Calculated properties

Mo on the Ni site at the (101) twin boundary in MnP-type NiSi, solute coverage 0.99 atoms/nm² by PBEsol (remark: not checked against measurements; a lower structure may exist) => segregation energy from the same sort of site in bulk NiSi (negative if bound) (most stable site) -0.12 eV